Calculated properties

At the DFT-LDA level, the (010) surface of Y2SSe2 in Immm (8.4 Å film) shows a conduction band minimum below the vacuum level of 4.35 eV.
According to DFT (PBEsol), N substituting for C (site 3 of 4) in Ta5V2C7 in R-3m (14.3% N) has a density of states N(E) averaged over approximately E_F ± 0.4 eV of 0.418 states/eV per atom.
At the hybrid DFT (HSE06) level, tetragonal PdNi₂Sn in P4/mmm shows a density of states N(E) averaged over approximately E_F ± 0.4 eV of 0.453 states/eV per atom, an arithmetic mean of the Voigt and Reuss shear moduli of 73.33 GPa, an aggregate Young's modulus Y (VRH) of 192.8 GPa, an elastic constant C11 of 252.7 GPa, an elastic constant C12 of 138.6 GPa and an elastic constant C13 of 136.1 GPa.
At the hybrid DFT (HSE06) level, the (100) surface of In2Ga2AlSb5 in I-4m2 (4.4 Å film) shows a surface energy of 0.40 J/m^2.
According to rev-vdW-DF2, the neutral Ge_Pd defect (site 1 of 5) in tetragonal Pd₁₂Ag₃Ge in P4/mmm (supercell size: 32 atoms, reference: pure elements) (remark: doubtful: it includes the strain energy of another functional's geometry) has a defect formation enthalpy ΔH_f of -1.09 eV.
According to DFT (PBEsol), CaMg5Sn6 in C2/m has a formation energy of -0.26 eV per atom.
At the DFT (PBEsol) level, a slab cut parallel to the (10-10) plane of ZrNi₂Si (thickness t ≈ 10 Å (ordered-cell indices), Pt substitution at the outermost Ni sites) shows a density of states N(E) averaged over approximately E_F ± 0.2 eV of 0.681 states/eV per atom.
At the LAK level, hexagonal CdYCu in P-62m (remark: doubtful: it includes the strain energy of another functional's geometry) shows a formation energy of -0.25 eV per atom.
At the rev-vdW-DF2 level, a 2D form of trigonal AsSeCl in P3m1 (1-layer) shows an energy of cleavage of 0.32 J/m^2.
At the DFT (PBEsol) level, the neutral Cᵢ defect in tetragonal HfZr₃NbN₅ in I4mm (50 atoms per supercell) (remark: doubtful: the cells may differ in a second way, such as a distortion that only some of them made, so their differences needn't come from the stated change) shows a density of states N(E) averaged over approximately E_F ± 0.4 eV of 0.297 states/eV per atom.
At the hybrid DFT (HSE06) level, monoclinic ordered InCl₀.₆I₀.₄ (100) in C2/m (d_slab = 12.7 Å) shows an ionization potential (IP) of 5.52 eV.
According to r2SCAN+SOC, the Sn_In defect (next to 4 Ag and 6 Au) in monoclinic Au₃Ag₂In₃ in C2/m (1-in-9 replacement) (remark: doubtful: it includes the strain energy of another functional's geometry) has a ΔE_sub of 0.38 eV.
According to HISS, orthorhombic Mo₂C (110) (d_slab = 11.1 Å) has a computed band-gap energy of 0.00 eV. When bulk Mo2C (alpha-Mo2C, orthorhombic, Pbcn) is measured, the band gap is 0 eV (a metal, no gap).
According to hybrid DFT (HSE06), the (101) surface of Mg5Pt3 in I4/mcm (7.0 Å film) has a computed band-gap energy of 0.00 eV.
According to DFT (r2SCAN), the Co_Os defect (site 1 of 2) in orthorhombic OsSi₂ in Cmce (1-in-16 replacement) has a cell spin magnetic moment of 1 μ_B and a largest local magnetic moment (spin contribution) of 0.617 μ_B.
According to AM05, trigonal Rh₂Ga₂Ge (10-10) in P-3m1 (d_slab = 3.6 Å) has a WF of 4.23 eV.